Simulation summary

Task: estimate the r2SCAN+rVV10 result for TaNb2WSe8 (P-6m2).
Answer: formation enthalpy -0.86 eV per atom